DFT results

Compound	Symmetry	Case	Functional	Remark	Result
LaB3O6	C2/c	As substituting for O (site 1 of 3), 1 in 36	r2SCAN meta-GGA	-	substitutional energy 7.91 eV
cubic Cr$_{4}$ScTa	F$\bar{4}$3m	neutral Cr vacancy, cell size N$_{atoms}$ = 24	r2SCAN meta-GGA	-	average displacement of first-nearest-neighbor atoms away from the defect site -0.051 Å; largest displacement of a host atom 0.101 Å
molybdite (molybdic oxide)	-	Mn replacing Mo, with 25% manganese	rVV10	-	total magnetic moment per cell 1 μB; maximum site-projected spin moment 0.730 μB
FeNiTi$_{4}$	-	(110) surface slab, thickness ≈ 8 Å, Cu substituted for the outermost Fe	WC	-	vacuum work function 3.68 eV
Co8MnAl3Ga4	Pm-3m	-	DFT (PBEsol)	-	atomic volume 11.3 Å3/atom
triclinic Ag$_{4}$O$_{8}$SiSnZn$_{2}$	P1	-	DFT (PBEsol)	-	E$_{mix}$ (ref. Ag$_{2}$ZnSiO$_{4}$ and Ag$_{2}$ZnSnO$_{4}$, both Pc) 2.943 meV per atom
orthorhombic AuGa$_{5}$Ti$_{6}$	Immm	(001) surface, t$_{film}$ = 11.8 Å	r²SCAN+SOC	doubtful: it includes the strain energy of another functional's geometry	E$_{surf}$ 1.63 J m-2
La3Se4	I-43d	Br substituting for Se, 1 in 16	r²SCAN+SOC	-	N(E) within ~0.4 eV of E$_{F}$ 0.693 states/eV per atom